r²SCAN+rVV10 gives an Al₂Ge₄O₁₂(001) slab (P1̄, #2) an E_vac − E_VBM of 7.5 eV.
r2SCAN meta-GGA gives a BiO₅PbV(111̄) slab (C2/m, #12) an E_vac − E_VBM of 5.3 eV.
r2SCAN meta-GGA predicts that the (010) surface of KTaB2O6 (Pmn21) has an E_vac − E_VBM of 6.7 eV.
r2SCAN meta-GGA predicts that an ordered Sr₀.₅Ca₀.₅O₂(100) slab (C2/m, #12) has an E_vac − E_VBM of 5.3 eV.
r²SCAN+rVV10 predicts that an olivine-type Mg₂S₄Sn(100) slab has an E_vac − E_VBM of 6.8 eV.
r2SCAN meta-GGA gives an As₄BeCdGe₂(100) slab (I4̄, #82) an E_vac − E_VBM of 5.0 eV.
r²SCAN+rVV10 predicts that an As₄K₂Zn₅(100) slab (Cmcm, #63) has an E_vac − E_VBM of 3.0 eV.
r2SCAN meta-GGA predicts that a melilite-type Ca₂Ge₂O₇Zn(101) slab has an E_vac − E_VBM of 6.2 eV.